Simulation summary

With hybrid DFT (HSE06), we obtain for O substituting for B in YRh2NiB (space group P2/m) (1 in 6) a substitution energy of 2.14 eV. Calculations on YPdBi2 (space group P4/nmm) with DFT (r2SCAN) yield a density of states within about 0.2 eV of the Fermi level of 0.528 states/eV per atom. Calculations on Ti3CrPt12 (space group P4/mmm) with DFT (r2SCAN) yield a density of states within about 0.4 eV of the Fermi level of 0.561 states/eV per atom, a spin polarisation near the Fermi level of 29.38 % and a largest spin moment on one atom of 3.520 μB. With EAM (force field), we obtain for the Ti3TaW4 (100) surface (space group Cmm2) (7.9 Å thick film) a surface energy of 2.31 J/m². Calculations on the MgV5Ru6 (001) surface (space group Immm) (6.3 Å thick film) with r²SCAN+rVV10 (remark: doubtful: it includes the strain energy of another functional's geometry) yield a surface energy of 3.25 J/m². Calculations on MnGe2 (space group I4/mcm) with DFT (PBEsol) yield an energy of formation of -0.13 eV per atom. With DFT (PBEsol), we obtain for the (010) surface of EuIrSn2 (space group Cmcm) (16.5 Å film) a surface energy of 0.82 J/m². Calculations on the Mn2Ge (10-10) surface (space group P-62m) (22.3 Å thick film) with MACE-MPA-0 (machine-learned potential) yield a surface energy of 1.60 J/m². Calculations on PtNiAgAl3 (space group P3m1) with hybrid DFT (HSE06) yield a calculated band gap of 0.00 eV. With DFT (r2SCAN), we obtain for the SrCo2Ga2 (100) surface (space group P4/nmm) (8.3 Å thick film) (remark: doubtful: it includes the strain energy of another functional's geometry) a surface energy of 1.02 J/m². With MACE-MPA-0 (machine-learned potential), we obtain for Ti3Nb3Pt2 (space group R32) an energy of formation of -0.54 eV per atom. Calculations on the InGa2B2P5 (11-20) surface (space group R3m) (3.6 Å thick film) with DFT (r2SCAN) yield an electron affinity of 3.91 eV. Calculations on Pb substituting for W in hexagonal WC (space group P-6m2) (1 in 18) with MACE-MPA-0 (machine-learned potential) yield a substitution energy of 6.66 eV. With rVV10, we obtain for Sn3GeTe4 (space group Amm2) (remark: doubtful: it relaxed to a cell whose proportions differ from the given one's by over 8%) a density of states within about 0.4 eV of the Fermi level of 0.255 states/eV per atom and an energy of mixing from GeTe and SnTe in the I4/mmm structure of 8.195 meV/atom. Calculations on TiVO4 (space group Pmc2_1) with hybrid DFT (HSE06) yield an energy of formation of -2.91 eV per atom. Calculations on Ba2Mg6Ga3 (space group P31m) with DFT (PBEsol) yield a lattice constant a of 8.606 Å and a lattice constant c of 4.584 Å. With mBEEF, we obtain for a sheet of TaSn2S4Se2 (space group C2/m) (1 layer) (remark: doubtful: it includes the strain energy of another functional's geometry) an energy of formation of -0.51 eV per atom. With TM, we obtain for In-site Cd (site 1 of 2) in Mg12AuIn3 (space group P4/mmm) (substitution level 1/6) (remark: doubtful: it includes the strain energy of another functional's geometry) a substitution energy of 0.25 eV. Calculations on O substituting for P (site 3 of 3) in Al7N4P3 (space group Cm) (1 in 6) with DFT (LDA) (remark: doubtful: it includes the strain energy of another functional's geometry) yield a substitution energy of -3.78 eV. With DFT (PBEsol), we obtain for PtCuAl6 (space group Pmmm) an energy of formation of -0.30 eV per atom. Calculations on the SnTe2 (11-20) surface (space group P-3m1) (10.7 Å thick film) with optPBE-vdW yield a work function of 4.97 eV. With MGGAC, we obtain for Si-site Zn in Mn5Si3-type Ti5Si3 (substitution level 1/18) a density of states within about 0.4 eV of the Fermi level of 0.631 states/eV per atom. With DFT (r2SCAN), we obtain for the ZrIn3 (100) surface (space group I4/mmm) (4.2 Å thick film) a mean distance to the nearest neighbour of 2.945 Å, a distance between the film's outermost nuclei of 2.707 Å and a shortest distance between two atoms of 2.932 Å. With hybrid DFT (HSE06), we obtain for Hf2Nb3TiC6 (space group C2/m) a calculated band gap of 0.00 eV. With SevenNet-0 (machine-learned potential), we obtain for the CoPS (100) surface (space group Pca2_1) (10.7 Å thick film) a surface energy of 0.61 J/m². Calculations on Ag-site Gd in Ag2ZnSnS4 (space group I-42m) (substitution level 1/8) with r²SCAN0 (remark: doubtful) yield a net spin moment of the cell of 6.5 μB and a largest spin moment on one atom of 6.845 μB. With DFT (PBEsol), we obtain for MgLaSi2 (space group I4_1/amd) a density of states within about 0.4 eV of the Fermi level of 0.279 states/eV per atom. With hybrid DFT (HSE06), we obtain for a (001) film of Sc2Zr2N3 (about 11 Å thick (on the ordered crystal's own axes), with Sn for the outermost Zr) a calculated band gap of 0.00 eV. With hybrid DFT (HSE06), we obtain for the Sc2Cu2Sn (110) surface (space group Cmmm) (11.8 Å thick film) a density of states within about 0.2 eV of the Fermi level of 0.551 states/eV per atom. Calculations on the La3Co (100) surface (space group Pnma) (3.5 Å thick film) with SOGGA yield a work function of 2.62 eV. Calculations on a neutral Ti monovacancy (site 2 of 5) in Ti7WCu8 (space group Amm2) (32-site supercell, all Δμ = 0 relative to the elemental phases) with DFT (PBEsol) yield a defect formation energy of 3.10 eV. With DFT (r2SCAN), we obtain for W-site vanadium in Cr2Hf2WC5 (space group R-3m) (substitution level 1/4) a substitution energy of -1.10 eV.